Computed values

Formula, Space group, Method, Remark, Result
KNd(SO4)2·H2O, P21/c, HSE06, 4f levels left out, theoretical minimum direct energy gap 7.53 eV
orthorhombic barium bromide, -, HSE06, -, theoretical bandgap 5.34 eV
V4Ga2C, Fd-3m, r²SCAN, -, partial DOS of V 3d states at E_F per eV and V atom 0.56; partial DOS of Ga 4s states at E_F per eV and Ga atom 0.004; partial DOS of Ga 4p states at E_F per eV and Ga atom 0.063; partial DOS of C 2p states at E_F per eV and C atom 0.053
Li2BaBr4, I-42d, r²SCAN+rVV10, -, electric field gradient (EFG) V_zz at lithium nuclei -0.071 ×10²¹ V/m²; (V_xx − V_yy)/V_zz at the Li site 0.40; magnitude of e²qQ/h at the Li site 0.068 MHz; highest nuclear quadrupole resonance frequency of lithium 0.035 MHz; electric field gradient (EFG) V_zz at barium nuclei 5.42 ×10²¹ V/m²; (V_xx − V_yy)/V_zz at the Ba site 0.00